Computed values

Crystal	Space group	System	Theory	ε_⊥ (normal to the (0001) plane) [%]
MoCo9	P-6m2	-0.8% isotropic strain within the (0001) plane	GGA-PBEsol	0.497
PdIr	R-3m	-1.2% isotropic strain within the (0001) plane	GGA-PBEsol	0.846
lithium metaarsenate	R-3c	+0.5% isotropic strain within the (0001) plane	GGA-PBEsol	-0.138
MoW3S8	R3m	-1.5% biaxial strain in the (0001) plane	PBE+D3(BJ)	0.760
CaNi4O8	R-3m	-2.4% isotropic strain within the (0001) plane	GGA-PBE	1.634
W2NbCrN4	P3m1	-1% isotropic strain within the (0001) plane	r²SCAN	0.512
SnGe3Si12	R3m	-0.75% isotropic strain within the (0001) plane	r²SCAN	0.291
PtVSi	P63/mmc	-1.5% isotropic strain within the (0001) plane	GGA-PBEsol	1.529
wurtzite BeSe	P63mc	-1.5% biaxial strain in the (0001) plane	GGA-PBEsol	0.537
Cd2FeClBr5	P3m1	-1.5% biaxial strain in the (0001) plane	rVV10	1.379
Ta4MnS8	P63/mmc	+2.4% isotropic strain within the (0001) plane	GGA-PBE	-0.954
Hf5NbN6	P-3m1	+0.5% biaxial strain in the (0001) plane	r²SCAN	-0.420